First-principles data

We ran r²SCAN on CaHfMoH6 (space group #216) and found that its net magnetic moment is 0.00 μB/atom.
We ran r2SCAN+rVV10 on SnTe (space group Cmc21) and found that its net magnetic moment is 0.00 μB/atom.
When LaCoIr2Si2 (space group Cmmm) is calculated with PBE, the net magnetic moment is 0.00 μB/atom.
When NaCu2S2 (space group #84) is calculated with r2SCAN+rVV10, the net magnetic moment is 0.00 μB/atom.
We ran r²SCAN on Ta2NiH (space group #12) and found that its net magnetic moment is 0.00 μB/atom.
We ran r²SCAN on Ba2ZrPoO6 (space group #225) and found that its net magnetic moment is 0.00 μB/atom.
When Rb2CaMg(BO3)2 (space group P-3m1) is calculated with HSE06, the net magnetic moment is 0.00 μB/atom.
When Rb3AuBi4 (space group P-4m2) is calculated with PBE, the net magnetic moment is 0.00 μB/atom.
We ran r²SCAN on RbAlH4 (space group #216) and found that its net magnetic moment is 0.00 μB/atom.
When GeP2 (space group #113) is calculated with r2SCAN+rVV10, the net magnetic moment is 0.00 μB/atom.
When Cs4TiGeO6 (space group #36) is calculated with r2SCAN+rVV10, the net magnetic moment is 0.00 μB/atom.
When KPb2Se2Br (space group I4/mmm) is calculated with optB86b-vdW, the net magnetic moment is 0.00 μB/atom.
When Ta2B2O7(C2O4) (space group #38) is calculated with r2SCAN+rVV10, the net magnetic moment is 0.00 μB/atom.
We ran PBEsol on NbPb4Se2 (space group #156) and found that its net magnetic moment is 0.00 μB/atom.
We ran r2SCAN+rVV10 on La2IrAs (space group #225) and found that its net magnetic moment is 0.00 μB/atom.
When PdCuZn2 (space group #225) is calculated with PBE, the net magnetic moment is 0.00 μB/atom.
When ZrMnAs (space group #216) is calculated with r²SCAN, the net magnetic moment is 0.67 μB/atom.
We ran HSE06 on RbCdBO3 (space group #198) and found that its net magnetic moment is 0.00 μB/atom.
When Ca3FeAs3 (space group #62) is calculated with r²SCAN, the net magnetic moment is 0.00 μB/atom.
When LiCrSe2 (space group #141) is calculated with r2SCAN+rVV10, the net magnetic moment is 0.75 μB/atom.
We ran r²SCAN on ScTaN2 (space group R-3m) and found that its net magnetic moment is 0.00 μB/atom.
We ran r2SCAN+rVV10 on Pr2Pt8B (space group #187) (remark: 4f moments left out) and found that its net magnetic moment is 0.00 μB/atom.
We ran HSE06+D3 on NaZrCl4 (space group #2) and found that its net magnetic moment is 0.00 μB/atom.
When LaCI (space group #12) is calculated with r2SCAN+rVV10, the net magnetic moment is 0.00 μB/atom.
When KNbCl6 (space group #82) is calculated with r2SCAN+rVV10, the net magnetic moment is 0.00 μB/atom.
We ran r²SCAN on CaLaNiH5 (space group #107) and found that its net magnetic moment is 0.00 μB/atom.
We ran r²SCAN on α-SrCN2 (space group Pnma) and found that its net magnetic moment is 0.00 μB/atom.
We ran optB86b-vdW on rock-salt SrSe (space group #225) and found that its net magnetic moment is 0.00 μB/atom.
When Li2CuAs (space group F-43m) is calculated with r2SCAN+rVV10, the net magnetic moment is 0.00 μB/atom.
When MoB4 (space group #166) is calculated with r²SCAN, the net magnetic moment is 0.00 μB/atom.
When Na4IBr3 (space group Pm-3m) is calculated with r²SCAN, the net magnetic moment is 0.00 μB/atom.
When TlYSe2 (space group #160) is calculated with r²SCAN, the net magnetic moment is 0.00 μB/atom.